Calculated properties

Compound & Symmetry & Case & Theory & Remark & Result \\
\hline
orthorhombic Pd$_2$Pt$_6$In & No. 44 & - & vdW-DF-C09 & doubtful: it includes the strain energy of another functional's geometry & formation energy -0.2 eV atom⁻¹ \\
tetragonal La$_2$Pd$_5$P$_2$ & No. 123 & sulfur on the phosphorus site (S$_{\mathrm{P}}$), sublattice concentration 1/8 & r2SCAN+SOC & - & average DOS within approximately ±0.4 eV of the Fermi level 0.316 states/eV per atom \\
monoclinic RuAsTe(001) & No. 14 & 5.9 Å slab & hybrid DFT (HSE06) & doubtful: it includes the strain energy of another functional's geometry & E$_{surf}$ 1.1 J m-2 \\
tetragonal Ti$_2$PtNi$_2$(100) & No. 127 & 10.1 Å slab & DFT (PBEsol) & - & average DOS within approximately ±0.2 eV of the Fermi level 0.728 states/eV per atom \\